Calculated properties

Formula  Symmetry  System  Functional  Remark  Result
Al2CuAgTa2  Pm  Sc-for-Ta substitution (next to 2 Ag, 7 Al, 3 Cu and 4 Ta), 1 in 12  HSE06 hybrid DFT  doubtful: it includes the strain energy of another functional's geometry  substitution energy E_sub 0.07 eV
Sb2Te5  -  neutral Sb-on-Te antisite defect (4-fold site) in a sheet, 35-atom cell  DFT (PBEsol)  -  E_vac − E_CBM 4.99 eV
Al4Ni2RhIr  R-3m  -  r2SCAN meta-GGA  -  heat of formation -0.85 eV atom⁻¹
CsCl-type TbMg  -  -  MS-PBEl  -  total magnetic moment per atom 3.22 μB per atom
HgCd2S3  Cmc2_1  (100) surface plane, 12.4 Å film  Stillinger-Weber (force field)  -  surface energy 0.92 J m-2
alpha-TeVO4  -  -  PBEsol+DMFT  -  largest lasting magnetic moment of any d shell in the paramagnetic regime 0.992 Bohr magnetons; instantaneous d-shell moment (maximum over sites) 1.566 Bohr magnetons
CrAl  Imma  -  HSE06 hybrid DFT  doubtful: it includes the strain energy of another functional's geometry  heat of formation 0.41 eV atom⁻¹
Al3CuNb2  R-3m  neutral Cu-on-Al antisite defect, 24-atom cell, from the pure elements  HSE06 hybrid DFT  doubtful: it includes the strain energy of another functional's geometry  E_f 1.04 eV
In5P2As3  C2  (100) surface plane, 19.0 Å film  HSE06 hybrid DFT  -  E_vac − E_CBM 3.61 eV
IrRb4O4  I4/m  (100) surface plane, 16.3 Å film  HSE06 hybrid DFT  not the ground state  surface energy 0.42 J m-2
Ba4SnSi2Ge9  Cm  -  HSE06 hybrid DFT  doubtful: it includes the strain energy of another functional's geometry  heat of formation -0.26 eV atom⁻¹
CuNiZr4  I422  Ta-for-Zr substitution, 1 in 16  HSE06 hybrid DFT  doubtful: the cells may differ in a second way, such as a distortion that only some of them made, so their differences needn't come from the stated change  DOS near E_F (about ±0.4 eV) 0.784 states/eV per atom
FeAsO4  C2  Co substituting for Fe, 1 in 4  DD-RSH-CAM  -  computed energy gap between occupied and unoccupied states 6.899 eV; total spin magnetic moment of the cell 1 Bohr magnetons; largest on-site spin moment 4.282 Bohr magnetons
Rh2InSn  -  (100) film, about 9 Å thick ({110} on the underlying cubic axes), with Fe for the outermost In  DFT (PBEsol)  -  DOS near E_F (about ±0.2 eV) 0.695 states/eV per atom; spin polarization near the Fermi level -37.82 %; largest on-site spin moment 3.270 Bohr magnetons
MoLa2O5  I4/m  Fe-for-Mo substitution, 1 in 4  r2SCAN meta-GGA  -  lattice parameter a 8.919 angstrom; unit-cell parameter c 6.029 angstrom; avg. dopant–NN distance (4 neighbors) 1.884 angstrom; relative change in mean atomic volume -1.407 %
Au6RhZr2  C2/m  (010) surface plane, 3.8 Å film  HSE06 hybrid DFT  -  E_vac − E_F 4.68 eV